Simulation summary

- TiRu₃ [Pm-3m]: PET-OMAD-S (machine-learned potential) vL (polycrystal) 6.032 km/s, polycrystalline transverse sound velocity 3.006 km/s, θD^el 419.2 K
- orthorhombic barium disilicide, ε_biax = -1.6% in the (010) plane: r2SCAN (remark: doubtful) εs 17.4
- Hf2SnSSe5 [P3m1], +2.4% uniaxial strain along [11-20], other dimensions held: rVV10 strain energy per atom 4.892 meV/atom, tension-positive uniaxial stress 2.466 GPa
- Hf₂ZrCN [R3m]: PET-MAD-S 1.6 (machine-learned potential) (remark: without LO-TO splitting) highest optical phonon frequency at Γ 565 cm⁻¹
- Li₂ZnI₄ (lithium zinc iodide) [Cmmm]: r2SCAN electron band mass 0.45 m₀
- CoAlSi [P21/m], at 6 GPa: HSE03 mean density of states in a window of roughly ±0.2 eV centred on EF 0.373 states/eV per atom
- Hf₄S₃Se₃Te₂ [P3m1]: rVV10 formation energy per atom -1.29 eV/atom
- Li₄Sr₃SnSiN₆ [Cm]: LDA calculated smallest valence-to-conduction band gap at the same k-point 2.140 eV
- TiGaAl₂ [I4/mmm], fixed ZrGaAl₂ cell: r2SCAN mean nearest-neighbour distance 2.766 Å, mean distance d_avg of the 12 nearest atoms from the Ti site 2.925 Å
- Ge3Si2C [P3m1], +0.5% biaxial strain in the (10-10) plane: HSE06 atomic volume 18.3 A^3/atom
- Ca₂Os₂Ge₂C [C2/m]: PBEsol bulk modulus B0 97 GPa
- Mg2CdZn2Se5 [R3m]: PBEsol lowest optical phonon frequency at Γ (imaginary shown as negative) 30.24 cm⁻¹
- KAgZrF6 [P312]: r2SCAN calculated electronic band gap 3.87 eV
- Mg₅SSe₄ [I4/mmm], ε_biax = +0.75% in the (001) plane: GW (G₀W₀@r2SCAN) calculated smallest valence-to-conduction band gap at the same k-point 3.456 eV
- 4H-silver [P6₃/mmc], biaxially strained by +2% in the (0001) plane, cell otherwise fixed: EAM (force field) (remark: without LO-TO splitting) highest optical phonon frequency at Γ 159 cm⁻¹
- Zr4Rh4As3P [P-43m]: r2SCAN electron band mass 0.40 m₀